Simulation summary

According to r²SCAN, an O atom (bonded to 1 In and 3 Ga; to 1 In and 2 Ga without the defect; 2.72 Å from the defect) at interstitial H (charge -1; as H on metal; nearest metals Ga at 1.7 Å, Zn at 1.8 Å, Ga at 2.9 Å, Zn at 2.9 Å and Ga at 3.2 Å) in InGaZnO₄ with an amorphous structure (remark: such values missed their lab check; a learned potential made the glass; usually not the lowest form at this charge) has a quadrupole coupling C_Q of ¹⁷O of -1.34 MHz and a field-gradient asymmetry η of 0.36.